Calculated properties

formula & space group & system & functional & result \\
\hline
tetragonal Ca1 Li4 N2 & No. 141 & keeping the Li$_{4}$SrN$_{2}$ lattice & DFT-PBEsol & mean distance to the closest neighbouring atom 2.061 angstrom; average Ca-site bond length (6 nearest neighbors) 2.610 angstrom \\
rhombohedral Pb3 S2 Se3 Sn2 & No. 160 & - & DFT (LDA) & lowest optical phonon frequency at Γ (imaginary shown as negative) 31.14 cm⁻¹ \\
cubic V1 W3 & No. 225 & - & HSEsol+SOC & density of states within about 0.2 eV of the Fermi energy 0.270 states/eV per atom; average v$_{F}$ 8.498 10⁵ m/s \\
hexagonal Hf1 N1 Sc1 & No. 187 & - & DFT-r2SCAN & cell volume per atom 15.4 Å3/atom \\